First-principles data

An O atom (of a hydroxyl; neighbours Zn at 2.05 Å (which has 4 O), In at 2.10 Å (5 O), Zn at 2.10 Å (4 O); H at 1.042 Å; 1.04 Å from the defect) at interstitial H (charge +1; as a hydroxyl; nearest metals Zn at 2.5 Å, In at 2.6 Å, Ga at 2.6 Å, Zn at 2.6 Å and Zn at 2.8 Å) in a-InGaZnO4 (low density, 4.75 g/cc) was studied in DFT-r2SCAN (remark: such values missed their lab check; a learned potential made the glass; includes a lasting rearrangement of the glass), where its ¹⁷O QCC (C_Q) equals 3.62 MHz and its EFG asymmetry parameter η equals 0.49. La-doped m-Hf0.5Zr0.5O2 (P21/c), 6.25 cat% La, with 1.56% compensating O vacancies (epitaxially strained to the (001) plane of the polar phase at 0% biaxial strain, in its own lowest-energy orientation, single Hf15Zr15La2O63 SQS) was studied in DFT-r2SCAN (remark: not checked against measurements), where its energy difference from the polar Pca2_1 film, E − E_film(Pca2_1) equals -20.3 meV per formula unit. Within RPBE//rev-vdW-DF2, CCHCHC(C)CHC on Ir(111) (remark: the same calculation in rev-vdW-DF2 missed its lab check) is found to have a formation energy relative to CH4(g) and H2(g) of 9.50 eV. Within ωB97M-V/SMD//B3LYP-D4 with no outer waters, N2H4(aq) (singlet; ligand, in any protonation state: hydrazine) is found to have an IAO partial charge of the most negatively charged donor atom of -0.59 e and a most positive IAO partial charge among the hydrogen atoms of 0.305 e. Within ωB97M-V//ωB97X-D3(BJ), the homogeneous gas reaction InF3 + SiCl2 → In(SiCl2F)F2 (bond insertion) is found to have a H(products) − H(reactants) at 298 K of -271.7 kJ mol⁻¹, a reaction Gibbs energy ΔrG at 100 °C and 1 bar of -213.7 kJ mol⁻¹, a reaction Gibbs energy ΔrG at 200 °C and 1 bar of -197.2 kJ mol⁻¹, a reaction Gibbs energy ΔrG at 300 °C and 1 bar of -180.7 kJ mol⁻¹ and a reaction Gibbs energy ΔrG at 400 °C and 1 bar of -164.3 kJ mol⁻¹. Within DD-RSH-CAM, substitutional Co on the Ti site in tetragonal perovskite barium titanate (remark: the perfect host is probably unstable at 0 K; less sure for a partly filled d or f shell; this method missed its lab check) is found to have an E(+/−) - E_VBM of 1.06 eV, an E_CBM - E(+/−) of 3.28 eV, an E(−/2−) - E_VBM of 1.56 eV, an E_CBM - E(−/2−) of 2.78 eV, an E(2−/3−) - E_VBM of 3.63 eV and an E_CBM - E(2−/3−) of 0.72 eV. A C atom (in a molecule with no bond to the surface; bonded to H, 2 C and Ru; C-C 1.42 Å, C-Ru 2.22 Å; one of 6 alike) of intact adsorbed (benzene)(1,3-cyclohexadiene)ruthenium on OH-terminated amorphous SiO2 (4.1 OH nm⁻²) (areal coverage of 0.69 per square nanometer) was studied in r2SCAN ΔSCF on r2SCAN+rVV10 geometries (remark: its lab check passed, but had no case like this; one small patch, and a learned potential made the glass; the surface is metastable, as it has a lower form), where its EB(C 1s) (adsorbate-free surface E_vac = 0, calibrated to one experimental line) equals 290.15 eV. An S atom (in CH3S; bonded to C, and to Si of the surface) of reacted MeSH (split into CH3S (on Si) and H (on Si)) on clean Si(100)-p(2×2) surface with asymmetric dimers (areal coverage of 0.85 per square nanometer) was studied in r2SCAN ΔSCF on r2SCAN+rVV10 geometries (remark: not checked against measurements; other products may be lower), where its core-level S 2p3/2 binding-energy shift (relative to S bonded to H and C in gaseous MeSH) equals -2.18 eV, its initial-state part of the S 2p3/2 shift (relative to S bonded to H and C in gaseous MeSH) equals 0.55 eV and its final-state (screening) part of the S 2p3/2 shift (relative to S bonded to H and C in gaseous MeSH) equals -2.73 eV. Within B2GP-PLYP-D3(BJ)//ωB97X-D3(BJ), the gas-phase dissociative ionization e⁻ + CH2I2 → CHI2 + H⁺ + 2 e⁻ (remark: this method's mean absolute error is over its lab check's limit) is found to have a thermochemical threshold at 0 K of 17.59 eV. gaseous PBr3 (name: phosphorus tribromide) was studied in PBE0-D3(BJ)//ωB97X-D3(BJ), where its VIE equals 9.69 eV. A Zn atom (bonded to 5 O; to 4 O without the defect; 3.82 Å from the defect) at an O vacancy (charge 0; the missing O was bonded to 1 In, 1 Ga and 2 Zn; nearest metals Zn at 1.7 Å, In at 1.7 Å, Ga at 2.0 Å, Zn at 2.4 Å and Zn at 3.5 Å) in amorphous In-Ga-Zn oxide (In:Ga:Zn = 2:1:3) was studied in DFT-r2SCAN (remark: not checked against measurements; a learned potential made the glass; it may ionize in a larger cell; includes a lasting rearrangement of the glass; with the core hole its sign may differ), where its Zn 1s XPS binding energy shift (initial-state approximation) referenced to the mean of all Zn sites in the defect-free film equals -0.45 eV and its initial-state zinc 1s core-electron binding energy minus that of the same atom without the defect equals -0.48 eV. the Al(N,N'-dimethylacetamidinate)(C2H5)2 fragment on Al/Ir-terminated IrAl(110) (Me-amd: N,N'-dimethylacetamidinate) was studied in RPBE//rev-vdW-DF2 (remark: the same calculation in rev-vdW-DF2 missed its lab check), where its adsorption energy, with more negative values meaning stronger binding equals -0.02 eV and its formation energy relative to Al(s), CH4(g), NH3(g) and H2(g) equals 7.54 eV. one Mo atom on free-standing monolayer h-BN with a four-atom hole (one N and its three neighbours) whose 6 rim atoms each carry one H was studied in rev-vdW-DF2 on r2SCAN+rVV10 geometries (remark: the same calculation in r2SCAN+rVV10 missed its lab check; a lower state that displaces an atom of the sheet isn't counted), where its maximum binding energy over all sites, relative to the free atom (positive = bound) equals 0.33 eV and its energy at the most stable site relative to an adatom on the pristine sheet equals -0.07 eV. Within DFT-r2SCAN, substitutional Ag in copper in Fm-3m (108-atom host supercell) is found to have a Bader charge on Ag of -0.17 e, a d_min(Ag-Cu) of 2.59 Å, a displacement of Ag from the ideal lattice site of 0.00 Å, a number of nearest neighbors of the Ag atom of 12, an Ω_rel of 6.6 Å3 and an isotropic elastic dipole P_iso of 6.7 eV. the gas-phase reaction TiCp(OtBu)3 → TiCp(OtBu)2 + OtBu was studied in ωB97M-V//PBE0-D3(BJ) (remark: not checked against measurements), where its bond dissociation energy at 298 K (as an enthalpy) equals 339.2 kJ mol⁻¹, its reaction Gibbs energy, ΔrG, at T = 298 K and p = 1 bar equals 278 kJ mol⁻¹, its reaction Gibbs energy, ΔrG, at T = 500 K and p = 1 bar equals 234 kJ mol⁻¹ and its reaction Gibbs energy, ΔrG, at T = 700 K and p = 1 bar equals 190 kJ mol⁻¹. Within r2SCAN+rVV10//rev-vdW-DF2, Ta(CH3)(NH2)Cl2* + H* → Ta(NH2)Cl2* + CH4* on the N-terminated ε-TaN(10-11) surface (remark: this method puts whole depositions too far uphill) is found to have a ΔrE for separately adsorbed species of 0.46 eV.